bare Mo(110) slab, surface Mo atom (bonded to 10 Mo, and to 2 C and Ni of the adsorbate; 0.1 Å above the adsorbate-free surface's top heavy atom; one of 2 alike) beside reacted NiCp2 (split into C10H9Ni (on Mo) and H (on Mo)), coverage 0.89 per nm²; r2SCAN ΔSCF on r2SCAN+rVV10 geometries (remark: its lab check passed, but had no case like this; other products may be lower); Mo 3d5/2 binding energy (referenced to the Fermi level, calibrated to one measured line) 227.69 eV; molybdenum 3d5/2 core-electron binding energy shift (ΔCEBE) from the same level in the substrate -0.20 eV; initial-state Mo 3d5/2 chemical shift referenced to the substrate signal -0.05 eV; final-state (screening) contribution to the Mo 3d5/2 binding energy shift from the substrate line -0.15 eV